First-principles data

When Pt$_2$CoAl$_3$ [P4/mmm, #123] (+1.5% uniaxial strain parallel to [110]) is calculated with HSE06 hybrid DFT, the lowest optical phonon at the zone centre (negative if imaginary) is 48.13 cm⁻¹. When triclinic CaGe$_2$O$_5$ ((100) plane strained biaxially by +2%) is calculated with PET-OMat-S (machine-learned potential), the lowest optical phonon at the zone centre (negative if imaginary) is 82.19 cm⁻¹. We ran HSE06 hybrid DFT on Sc$_6$SiGeC$_2$ [Fm-3m, #225] ((001) plane strained biaxially by +1.6%, remaining dimensions unchanged) and found that its lowest optical phonon at the zone centre (negative if imaginary) is 81.37 cm⁻¹. When Ba$_3$In$_4$O$_9$ [R3, #146] is calculated with MACE-MPA-0+D3(BJ) (machine-learned potential), the lowest optical phonon at the zone centre (negative if imaginary) is 32.00 cm⁻¹. When YSc$_2$InN [P4/mmm, #123] (+1.5% uniaxial strain parallel to [110]) is calculated with PET-OMAD-S (machine-learned potential), the lowest optical phonon at the zone centre (negative if imaginary) is 111.0 cm⁻¹. When ZrNi$_2$Si$_2$ [I4/mmm, #139] is calculated with HSEsol, the lowest optical phonon at the zone centre (negative if imaginary) is 178.4 cm⁻¹. When TiFeMo [Imma, #74] is calculated with HSE06 hybrid DFT, the lowest optical phonon at the zone centre (negative if imaginary) is 85.21 cm⁻¹. When SrYAgTe3 [Cmcm] is calculated with r2SCAN meta-GGA, the lowest optical phonon at the zone centre (negative if imaginary) is 34.20 cm⁻¹, the mean electronic relative permittivity is 7.886 and the long-wavelength refractive index (mean over directions) is 2.808. When SrIrGe$_3$ [I4mm, #107] is calculated with HSE06 hybrid DFT, the lowest optical phonon at the zone centre (negative if imaginary) is 98.38 cm⁻¹. When Mg2Cd3Se5 [R-3m] is calculated with DFT (PBEsol), the lowest optical phonon at the zone centre (negative if imaginary) is 35.70 cm⁻¹. When CdZn$_3$Se$_2$STe [Cm, #8] is calculated with PET-OMAD-S (machine-learned potential), the lowest optical phonon at the zone centre (negative if imaginary) is 50.46 cm⁻¹. When Zn$_4$S$_2$SeTe [Pm, #6] (+1.6% uniaxial strain parallel to [100]) is calculated with r2SCAN meta-GGA, the lowest optical phonon at the zone centre (negative if imaginary) is 50.97 cm⁻¹, the mean electronic relative permittivity is 6.270 and the long-wavelength refractive index (mean over directions) is 2.504. When RuPt [P4/mmm, #123] (strained +5.4% in shear between [100] and [001]) is calculated with DFT-LDA, the lowest optical phonon at the zone centre (negative if imaginary) is 143.0 cm⁻¹. When WMoPt$_2$ [P4/mmm, #123] is calculated with r2SCAN meta-GGA, the lowest optical phonon at the zone centre (negative if imaginary) is 91.65 cm⁻¹. When Bi$_3$FeO [Pm-3m, #221] is calculated with r2SCAN meta-GGA (remark: not the ground state), the lowest optical phonon at the zone centre (negative if imaginary) is -80.50 cm⁻¹. We ran DFT (PBEsol) on CdPb$_2$S$_3$ [Immm, #71] ((001) plane strained biaxially by +0.8%) and found that its lowest optical phonon at the zone centre (negative if imaginary) is -47.83 cm⁻¹. When Sc$_2$AsN [P4/mmm, #123] is calculated with DFT (PBEsol), the lowest optical phonon at the zone centre (negative if imaginary) is -211.9 cm⁻¹. When TiPdAl [P6$_3$/mmc, #194] ((0001) plane strained biaxially by -1%) is calculated with DFT (PBEsol), the lowest optical phonon at the zone centre (negative if imaginary) is -41.35 cm⁻¹. We ran DFT (PBEsol) on CuO (copper(II) oxide) [P4$_2$/mmc, #131] (-2.4% uniaxial strain parallel to [100]) and found that its lowest optical phonon at the zone centre (negative if imaginary) is 169.2 cm⁻¹. We ran PET-OMat-S (machine-learned potential) on Ga$_4$Al$_3$N$_7$ [R3m, #160] and found that its lowest optical phonon at the zone centre (negative if imaginary) is 79.54 cm⁻¹. When Sc$_3$Co$_6$CdIn$_2$ [C2/m, #12] is calculated with r2SCAN meta-GGA, the lowest optical phonon at the zone centre (negative if imaginary) is 83.81 cm⁻¹. We ran DFT (PBEsol) on Rb$_2$NaAgTiTe$_4$ [C222, #21] and found that its lowest optical phonon at the zone centre (negative if imaginary) is 15.78 cm⁻¹. When Sn$_3$Pt$_2$S$_8$Se$_2$ [P3m1, #156] (-1.5% strain along [11-20], no Poisson relaxation) is calculated with rVV10, the lowest optical phonon at the zone centre (negative if imaginary) is 15.74 cm⁻¹. We ran MACE-MPA-0 (machine-learned potential) on TiAg3S4 [P-43m] and found that its lowest optical phonon at the zone centre (negative if imaginary) is 40.65 cm⁻¹.